crystal, space group, system, theory, remark, result
Na2SrSiO4, "I-42m, #121", -, SOGGA11, doubtful: it relaxed to a cell whose proportions differ from the given one's by over 8%, volume 15.0 Å³/atom
TlIn4Br5, "Immm, #71", -, DFT (PBEsol), doubtful, hole mass (harmonic mean over directions) 0.257 m_e
CoAu2CuSn2, "Immm, #71", uniaxial strain ∥ [100]: -0.75%, HSE06 hybrid DFT, not the ground state; doubtful, volume 18.3 Å³/atom
lutetium titanate, "C2/m, #12", uniaxial strain ∥ [001]: -1.5%, HSE06 hybrid DFT, -, lowest optical phonon at the zone centre (negative if imaginary) 103.9 cm⁻¹
AgCuHfSe3, "Cmcm, #63", -, optB88-vdW, -, volume 21.0 Å³/atom
ordered Zn0.2Cd0.8S0.8Te0.2, "I-4, #82", -, r2SCAN meta-GGA, -, lowest optical phonon at the zone centre (negative if imaginary) 51.26 cm⁻¹
CuAgCd2Ga2Se6, "P1, #1", -, B3LYP, -, computed band gap 1.00 eV
LiBTiO4, "I-4, #82", -, DFT (PBEsol), -, bulk modulus 70 GPa
Ba2Zn2AsSbF2, "P4mm, #99", uniaxial strain ∥ [100]: -1.5%, PET-MAD-S 1.6 (machine-learned potential), without LO-TO splitting, top optical phonon 260 cm-1
Sc2PbGe, Pm, -, r²SCAN+SOC, -, density of states within about 0.4 eV of the Fermi level 0.539 states/eV per atom; energy of mixing from ScPb and ScGe in the Cmcm structure 80.90 meV/atom
BiScS3, "P21/m, #11", -, DFT (PBEsol), doubtful: two programs disagree under PBEsol, volume 24.7 Å³/atom
BeHg2Zn2Se5, "I-4m2, #119", uniaxial strain ∥ [100]: +2.4%, DFT (PBEsol), -, volume 23.7 Å³/atom
copper aluminum telluride, "P-4m2, #115", -, r2SCAN meta-GGA, without LO-TO splitting, top optical phonon 347 cm-1
LuMo5, "P4/mmm, #123", uniaxial strain ∥ [100]: +1%, HSE06 hybrid DFT, -, "density of states within about 0.2 eV of the Fermi level 0.622 states/eV per atom; energy relative to the unstrained cell 1.618 meV/atom; uniaxial stress, positive in tension 3.121 GPa"
Cd4ZnSTe4, R3m, -, PET-OMAD-S (machine-learned potential), -, shear modulus (Hill average) 15.68 GPa; Young's modulus (Hill average) 42.02 GPa; elastic constant C11 67.51 GPa; elastic constant C12 31.80 GPa; elastic constant C13 29.64 GPa; elastic constant C33 77.26 GPa
Sc2ZrIn, P4/mmm, -, DFT-LDA, -, density of states within about 0.2 eV of the Fermi level 0.981 states/eV per atom; mean Fermi velocity 2.714 10⁵ m/s; shear modulus (Hill average) 44.58 GPa; Young's modulus (Hill average) 113.1 GPa; elastic constant C11 136.3 GPa; elastic constant C12 36.57 GPa